{"formula": "glassy InGaZnO4", "case": "O atom (bonded to 2 In, 1 Ga and 1 Zn at 1.93 to 2.34 Å), quenched structure 1, no defects", "xc": "r2SCAN", "remark": "such values missed their lab check; a learned potential made the glass", "C_Q (e²qQ/h) of ¹⁷O [MHz]": 4.84, "asymmetry parameter η of the electric field gradient tensor": 0.54}